Within r2SCAN+rVV10, monoclinic MnSnSe3 (manganese tin selenide) [P21/m] is found to have a layer work function of 5.69 eV, a layer thickness between outermost nuclei of 6.44 Å, a layer spacing in the crystal of 9.36 Å and a shortest contact between layers of 3.73 Å. Within r2SCAN+rVV10, rhombohedral MnHf3Se8 (manganese hafnium selenide) [R-3m] is found to have a layer work function of 5.78 eV, a layer net moment of 3.06 μB per formula unit, a layer thickness between outermost nuclei of 3.16 Å, a layer strain when freed of 0.0 %, a layer spacing in the crystal of 6.30 Å and a shortest contact between layers of 3.79 Å. Within r2SCAN+rVV10, triclinic IrV2Se6 (iridium vanadium selenide) [P-1] is found to have a layer work function of 5.49 eV, a layer net moment of 2 μB per formula unit, a layer thickness between outermost nuclei of 3.61 Å, a layer spacing in the crystal of 6.12 Å and a shortest contact between layers of 3.53 Å. Within r2SCAN+rVV10, monoclinic Pt2CrS6 (platinum chromium sulfide) [C2/m] is found to have a layer work function of 6.37 eV, a layer net moment of 2 μB per formula unit, a layer thickness between outermost nuclei of 2.70 Å, a layer spacing in the crystal of 5.39 Å and a shortest contact between layers of 3.33 Å. Within r2SCAN+rVV10, PdCrTe4 [C2/m] is found to have a layer work function of 5.22 eV, a layer thickness between outermost nuclei of 3.24 Å, a layer spacing in the crystal of 5.57 Å and a shortest contact between layers of 3.53 Å. GaSnSe [R-3m] was studied in r2SCAN+rVV10, where its layer work function equals 4.41 eV, its layer thickness between outermost nuclei equals 8.48 Å, its layer strain when freed equals 0.0 %, its layer spacing in the crystal equals 11.68 Å and its shortest contact between layers equals 3.96 Å. PtAsTe4 [C2/m] was studied in r2SCAN+rVV10, where its layer work function equals 4.97 eV, its layer thickness between outermost nuclei equals 3.25 Å, its layer spacing in the crystal equals 5.53 Å and its shortest contact between layers equals 3.24 Å. Within r2SCAN+rVV10, rhombohedral Sn3IrS8 (tin iridium sulfide) [R-3m] is found to have a layer work function of 6.73 eV, a layer net moment of 1 μB per formula unit, a layer thickness between outermost nuclei of 3.01 Å, a layer strain when freed of -0.7 %, a layer spacing in the crystal of 5.63 Å and a shortest contact between layers of 3.42 Å. Cu2Te2Se5 [C2/m] was studied in r2SCAN+rVV10, where its layer work function equals 5.09 eV, its layer thickness between outermost nuclei equals 6.28 Å, its layer spacing in the crystal equals 8.77 Å and its shortest contact between layers equals 3.43 Å. Within r2SCAN+rVV10, trigonal NiCr2Te6 (nickel chromium telluride) [P-31m] is found to have a layer work function of 5.26 eV, a layer net moment of 5.32 μB per formula unit, a layer thickness between outermost nuclei of 3.21 Å, a layer strain when freed of -5.6 %, a layer spacing in the crystal of 5.84 Å and a shortest contact between layers of 3.69 Å.